Simulation summary

Ca2CdWO6 [I4/m], at 6 GPa by PBEsol → volume 12 Å³/atom
TaSi2C3 [Imm2] by PBEsol (remark: without LO-TO splitting) → top optical phonon 766 cm-1
Pt2Cu3 [R-3m] by MEAM (force field) → volume 13 Å³/atom
lead nickel tin oxide (PbNi2Sn2O7) [I4/mmm] by PBEsol+U (remark: not the ground state) → largest spin moment on one atom 1.806 μB
lithium oxide (LiO8) [C2], under biaxial strain of -2.4% in the (001) plane by HSE06 (remark: doubtful: the k-mesh, or the interpolation on it, may be too coarse) → density of states within about 0.2 eV of the Fermi level 0.182 states/eV per atom
Ti6AuPd [Pm-3] by EAM (force field) → bulk modulus 110 GPa
intermetallic Ti3Co4Zn [R-3m] by BEEF-vdW → density of states within about 0.2 eV of the Fermi level 0.505 states/eV per atom, spin polarisation near the Fermi level 71.25 %, largest spin moment on one atom 0.797 μB
Ga3AlAs2Sb2 [R3m], -1% [1-100] uniaxial strain by GAM → energy relative to the unstrained cell 0.721 meV/atom, uniaxial stress, positive in tension -0.762 GPa
Ge2As2Te5 [P-3m1], -2.4% biaxial strain in the (10-10) plane by rVV10 → lowest optical phonon at the zone centre (negative if imaginary) -87.81 cm⁻¹
Zn4SSe2Te [P-4m2] by r2SCAN → calculated smallest direct gap 1.646 eV
HfTiTa2Ge2 [I4mm] by PBEsol → density of states within about 0.4 eV of the Fermi level 0.546 states/eV per atom
intermetallic Ti3NbMoAl [I4/mmm] by r2SCAN (remark: without LO-TO splitting) → top optical phonon 319 cm-1
K4Na2PAs [P-6m2] by PBEsol → elastic Debye temperature 245.1 K
TlCdFI2 [P21/m] by rVV10 → calculated smallest direct gap 2.187 eV
sodium lithium beryllium antimonide (NaLiBe2Sb2) [P-3m1] by PBEsol → density 4.161 g/cm³, mean distance to the nearest neighbour 2.629 Å, lattice constant a 4.130 Å, lattice constant c 7.875 Å, mean distance from the Sb site to its 3 nearest neighbours 2.479 Å
hafnium gallium nitride (Hf2GaN) [P63/mmc] by PBEsol → bulk modulus 171 GPa
calcium copper sulfide (CaCu2S2) [P-3m1] by DD-RSH-CAM → calculated smallest direct gap 2.959 eV
Al2S2Se [I41md] by sX-LDA → calculated band gap 3.4 eV
InAl4P3As2 [R3m] by PET-OMAD-S+D3(BJ) (machine-learned potential) → shear modulus (Hill average) 36.10 GPa, Young's modulus (Hill average) 93.79 GPa, elastic constant C11 134.2 GPa, elastic constant C12 54.69 GPa, elastic constant C13 44.35 GPa, elastic constant C33 144.6 GPa
intermetallic Ti2Mo [C2/m] by LDA → density of states within about 0.2 eV of the Fermi level 1.371 states/eV per atom, mean Fermi velocity 2.821 10⁵ m/s, Drude plasma energy (mean over directions) 4.995 eV, resistivity times mean free path, ρλ (mean over directions) 7.238 10⁻¹⁶ Ω m²
Ag4TeS7 [P1] by PBEsol → shear modulus (Hill average) 11.97 GPa, Young's modulus (Hill average) 31.88 GPa, highest zone-centre vibration of the computed cell 427.6 cm⁻¹, Poisson's ratio (Hill average) 0.332, longitudinal speed of sound in a polycrystal 3.064 km/s, transverse speed of sound in a polycrystal 1.537 km/s
Mg2Cu2Al [Immm] by MACE-MPA-0 (machine-learned potential) → energy of formation -0.2 eV/atom
BP [P-6m2], -1% uniaxial strain along [1-100] by rVV10 → energy relative to the unstrained cell 1.939 meV/atom, uniaxial stress, positive in tension -3.704 GPa
yttrium scandium indium nitride (YScIn2N4) [Cmmm] by MACE-MPA-0 (machine-learned potential) → shear modulus (Hill average) 108.7 GPa, Young's modulus (Hill average) 268.7 GPa, Poisson's ratio (Hill average) 0.236, longitudinal speed of sound in a polycrystal 6.870 km/s, transverse speed of sound in a polycrystal 4.038 km/s, elastic Debye temperature 565.8 K